r2SCAN+rVV10 with dielectric-dependent hybrid r2SCAN band edges predicts that I-42d CuInS2(101) on I-42d CuGaSe2(101), fit 2 (remark: not checked against measurements) has a valence offset (film less substrate) of -0.19 eV and a conduction offset (film less substrate) of -0.35 eV.
r2SCAN+rVV10 with HSE06 band edges gives monoclinic TiS3(001)/rhombohedral Ga7Te10(01-12) a valence offset (film less substrate) of 0.51 eV and a conduction offset (film less substrate) of 0.11 eV.
r2SCAN+rVV10 with HSE06 band edges predicts that monoclinic Nb2O5(100)/cubic LaAlO3(110) has a valence offset (film less substrate) of -0.25 eV and a conduction offset (film less substrate) of -1.01 eV.
r2SCAN+rVV10 with HSE06 band edges gives tetragonal AgLaOS(001)/cubic ScN(100) a valence offset (film less substrate) of -0.27 eV and a conduction offset (film less substrate) of 1.20 eV.
r2SCAN+rVV10 with dielectric-dependent hybrid r2SCAN band edges gives tetragonal CdGeAs2(110)/tetragonal AlInAs2(100) [zincblende (110)] (remark: not checked against measurements) a valence offset (film less substrate) of 0.27 eV and a conduction offset (film less substrate) of -0.87 eV.
HSE gives tetragonal Si3Ge(110) [diamond structure (100)]/chalcopyrite MgGeP2(100), fit 2 (remark: not checked against measurements) a valence offset (film less substrate) of 0.59 eV and a conduction offset (film less substrate) of -0.65 eV.
r2SCAN+rVV10 with HSE06 band edges predicts that tetragonal CuInS2(110)/cubic RbCl(110) has a valence offset (film less substrate) of 3.13 eV and a conduction offset (film less substrate) of -1.97 eV.
r2SCAN+rVV10 with HSE06 band edges predicts that orthorhombic GeAsSe(001)/monoclinic HfZrO4(001) [ferroelectric hafnia (100)] has a valence offset (film less substrate) of 1.86 eV and a conduction offset (film less substrate) of -1.58 eV.